We ran r²SCAN+rVV10 on a (107) slab of Na3In2AlTe6 (sodium indium aluminum telluride) (space group I-42d) and found that its surface energy is 0.42 J/m².
When a (311) slab of Mg2RhB6 (magnesium rhodium boride) (space group Pbam) is calculated with DFT (r2SCAN), the surface energy is 2.07 J/m².
We ran r²SCAN+rVV10 on the (310) surface of Mg5Sn3Si2P10 (space group I-4) and found that its surface energy is 0.95 J/m².
When the (110) barium metatantalate surface (space group Pbam) is calculated with DFT (r2SCAN), the surface energy is 1.03 J/m².
When the (100) surface of Tl9GaTi3O12 (space group Pm) is calculated with DFT (r2SCAN), the surface energy is 0.19 J/m².
When a (51-2) slab of AgZnGaTe3 (silver zinc gallium telluride) (space group Cm) is calculated with r²SCAN+rVV10, the surface energy is 0.41 J/m².
When the (103) GaSi2C4P surface (space group I-42m) is calculated with DFT (r2SCAN), the surface energy is 2.98 J/m².
We ran DFT (r2SCAN) on the (100) surface of Ba8Hf3Sb4O24 (space group Pm-3m) (remark: may be polar) and found that its surface energy is 1.44 J/m².
We ran DFT (r2SCAN) on a (20-1) slab of Zr-Pd-Cu-Au compound Zr5Pd5Cu2Au8 (space group P2/c) and found that its surface energy is 1.53 J/m².
We ran DFT (r2SCAN) on the (10-10) Th2SiC surface (space group P63/mmc) (remark: perhaps lowered by a distortion) and found that its surface energy is 0.54 J/m².
When the (100) surface of Cd2TiSn2O8 (space group C2/m) is calculated with DFT (r2SCAN), the surface energy is 0.63 J/m².
When a (012) slab of Ir-In-Sn compound Ir2In2Sn (space group Pcca) is calculated with DFT (r2SCAN), the surface energy is 1.21 J/m².
When the (110) Na5WSbSe8 surface (space group Fdd2) is calculated with r²SCAN+rVV10, the surface energy is 0.28 J/m².
We ran r²SCAN+rVV10 on a (001) slab of GaAlSe3 (gallium aluminum selenide) (space group Pnma) and found that its surface energy is 0.21 J/m².
When a (20-23) slab of AuMoN2 (gold molybdenum nitride) (space group P63/mmc) is calculated with DFT (PBEsol), the surface energy is 2.03 J/m².
We ran DFT (r2SCAN) on a (100) slab of NdPtSb (neodymium platinum antimonide) (space group F-43m) (remark: may be polar) and found that its surface energy is 1.11 J/m².